Calculated properties

NbTa<sub>2</sub>Mo (F-43m), cell parameters taken from NbW<sub>2</sub>Mo by LDA (remark: doubtful) -> average electron speed at the Fermi level 6.505 10⁵ m/s
moganite (SiO<sub>2</sub>), (100) biaxial strain, ε<sub>∥</sub> = +3%, ε<sub>⊥</sub> = 0 by r2SCAN -> static dielectric constant κ 4.2 [experiment: unstrained SiO2 (amorphous): static permittivity = 3.9 (298 K)]